Within r2SCAN+rVV10, NaGaGeAs2 (0001) (R3m) (remark: may be polar) is found to have a surface energy σ of 0.57 J/m².